DFT results

Calculations on Nb2BAs [#194] with DFT (PBEsol) yield a density of states N(E) averaged over approximately EF ± 0.2 eV of 0.307 states/eV per atom, a Hill-averaged shear modulus GH of 130.6 GPa, an E_VRH of 323.1 GPa, an elastic tensor component C11 of 320.9 GPa, an elastic tensor component C12 of 124.3 GPa and an elastic tensor component C13 of 148.2 GPa.
Calculations on the (110) NbMnRuIr surface [#216] (8.7 Å slab) with DFT (PBEsol) yield a ⟨dNN⟩ of 2.598 Å, a film thickness measured between the outermost atomic centers of 6.870 Å and a minimum atomic pair distance r_min of 2.532 Å.